1. tetragonal TaCo₄Al₅ (#123), +1% (001) biaxial strain: DFT (LDA) N(E) within ~0.2 eV of E_F 0.539 states/eV per atom